Calculated properties

PBEsol ΔSCF on r²SCAN geometries gives a substitutional scandium impurity at the titanium site paired with a substitutional scandium impurity at the titanium site in tetragonal strontium titanate (charge 0, atom: Sc with 6 O at 1.98 to 2.55 Å, part of the defect) (remark: such values missed their lab check, which had only other elements) a core-level Sc 2p binding-energy shift (relative to Sc on Ti's site at charge -1) of 0.08 eV.

PBEsol ΔSCF on r²SCAN geometries gives the oxygen vacancy paired with a substitutional aluminum impurity at the scandium site in cubic scandium oxide (space group #206) (charge +2, on the Sc site with 6 O at 2.08 to 2.16 Å, atom: Sc with 5 O at 1.97 to 2.10 Å, 2.3 Å from the defect) (remark: such values missed their lab check, which had only other elements) a core-level Sc 2p binding-energy shift (relative to the same site in the perfect crystal) of 0.38 eV and a core-level Sc 2p binding-energy shift (relative to the mean over Sc's sites in the perfect crystal) of 0.45 eV.